rhombohedral V4W3 (R-3m)
functional: MACE-MPA-0 (machine-learned potential)
remark: without LO-TO splitting
highest-frequency Γ mode without LO–TO splitting: 251 1/cm